{"compound": "Cs3MnCl5", "space_group": "I4/mcm", "method": "PBEsol+SOC", "magnetization M [μ_B/atom]": 0.56}
{"compound": "Hf3Ge3S2Se10", "space_group": "Cm", "method": "SevenNet-l3i5 (machine-learned potential)", "remark": "doubtful: it includes the strain energy of another functional's geometry", "ΔEf [eV atom⁻¹]": -0.73}